Simulation summary

Se2S (space group P2/c), temperature: 600, bands: hse06, carriers: holes, doping: 19 by AMSET without the carriers' screening of phonons (r2SCAN's bands fitted to HSE06's, with spin-orbit coupling) => inverse hole lifetime due to polar phonons in the impurity-free crystal at 600 K 13.7 per ps, Seebeck coefficient calculated with AMSET at 600 K and a hole concentration of 10¹⁹ cm⁻³ 445 μV K⁻¹
As2Te2Se (space group R-3m), temperature: 600, bands: hse06, carriers: holes, doping: 19 by AMSET without the carriers' screening of phonons (r2SCAN's bands fitted to HSE06's, with spin-orbit coupling) => inverse hole lifetime due to polar phonons in the impurity-free crystal at 600 K 78.3 per ps, Seebeck coefficient calculated with AMSET at 600 K and a hole concentration of 10¹⁹ cm⁻³ 412 μV K⁻¹
Ag3Au3Sn10P12 (space group R3m), temperature: 600, bands: hse06, carriers: holes, doping: 19 by AMSET without the carriers' screening of phonons (r2SCAN's bands fitted to HSE06's, with spin-orbit coupling) => inverse hole lifetime due to polar phonons in the impurity-free crystal at 600 K 45.4 per ps, Seebeck coefficient calculated with AMSET at 600 K and a hole concentration of 10¹⁹ cm⁻³ 481 μV K⁻¹
Ag3Sn2Ge3P6 (space group I-43m), temperature: 600, bands: hse06, carriers: holes, doping: 19 by AMSET without the carriers' screening of phonons (r2SCAN's bands fitted to HSE06's, with spin-orbit coupling) => inverse hole lifetime due to polar phonons in the impurity-free crystal at 600 K 21.0 per ps, Seebeck coefficient calculated with AMSET at 600 K and a hole concentration of 10¹⁹ cm⁻³ 391 μV K⁻¹
MgCdSb4 (space group F222), temperature: 600, bands: hse06, carriers: holes, doping: 19 by AMSET without the carriers' screening of phonons (r2SCAN's bands fitted to HSE06's, with spin-orbit coupling) => inverse hole lifetime due to polar phonons in the impurity-free crystal at 600 K 58.8 per ps, Seebeck coefficient calculated with AMSET at 600 K and a hole concentration of 10¹⁹ cm⁻³ 446 μV K⁻¹
Au6Sn7Si3P12 (space group R3), temperature: 600, bands: hse06, carriers: holes, doping: 19 by AMSET without the carriers' screening of phonons (r2SCAN's bands fitted to HSE06's, with spin-orbit coupling) => inverse hole lifetime due to polar phonons in the impurity-free crystal at 600 K 40.7 per ps, Seebeck coefficient calculated with AMSET at 600 K and a hole concentration of 10¹⁹ cm⁻³ 460 μV K⁻¹
KGaSb4 (space group Pnma), temperature: 600, bands: hse06, carriers: holes, doping: 19 by AMSET without the carriers' screening of phonons (r2SCAN's bands fitted to HSE06's, with spin-orbit coupling) => inverse hole lifetime due to polar phonons in the impurity-free crystal at 600 K 42.5 per ps, Seebeck coefficient calculated with AMSET at 600 K and a hole concentration of 10¹⁹ cm⁻³ 292 μV K⁻¹
Ag2SiTe3 (space group Cc), temperature: 600, bands: hse06, carriers: holes, doping: 19 by AMSET without the carriers' screening of phonons (r2SCAN's bands fitted to HSE06's, with spin-orbit coupling) => inverse hole lifetime due to polar phonons in the impurity-free crystal at 600 K 63.1 per ps, Seebeck coefficient calculated with AMSET at 600 K and a hole concentration of 10¹⁹ cm⁻³ 346 μV K⁻¹
SbAsTe3 (space group R3m), temperature: 600, bands: hse06, carriers: holes, doping: 19 by AMSET without the carriers' screening of phonons (r2SCAN's bands fitted to HSE06's, with spin-orbit coupling) => inverse hole lifetime due to polar phonons in the impurity-free crystal at 600 K 42.0 per ps, Seebeck coefficient calculated with AMSET at 600 K and a hole concentration of 10¹⁹ cm⁻³ 222 μV K⁻¹